Calculated properties

We ran hybrid DFT (HSE06) on iron in an interstitial position in β-Si$_3$N$_4$ (charge +2, spin 2, about Ci symmetry, nucleus: Si with 4 N at 1.70 to 1.77 Å, 2.83 Å from the atom with the most spin, mean of 2 alike, the lower in isotropic coupling's size of 2 such) (remark: the isotropic part lacks core polarization) and found that its isotropic ²⁹Si hyperfine parameter A$_{iso}$ is 0.18 MHz and its ²⁹Si dipolar hyperfine coupling T (A∥ = a$_{iso}$ + 2T) is -0.64 MHz.
When molybdenum in an interstitial position in c-Si (charge +1, spin 1/2, about C3v symmetry, nucleus: Si with 4 Si at 2.34 to 2.46 Å and 1 Mo at 2.44 Å, 2.44 Å from the atom with the most spin, mean of 3 alike) is calculated with hybrid DFT (HSE06) (remark: sensitive to the k-mesh; the isotropic part lacks core polarization), the isotropic ²⁹Si hyperfine parameter A$_{iso}$ is 10.3 MHz and the ²⁹Si dipolar hyperfine coupling T (A∥ = a$_{iso}$ + 2T) is -1.55 MHz.